DFT results

## MnFe2Co2 [Imm2]
DFT (LDA) results
remark: doubtful
net spin moment: 0.35 μ_B/atom